Computed values

Calculations on ordered Mg0.4Zn0.6S0.4Se0.6 in No. 44 with DFT (PBEsol) yield a calculated smallest direct gap of 1.846 eV.
Calculations on ordered Mg0.25Hg0.5Zn0.25O in No. 25 (on the lattice of MgCd2ZnO4) with MGGAC yield a density of states within about 0.2 eV of the Fermi level of 0.104 states/eV per atom.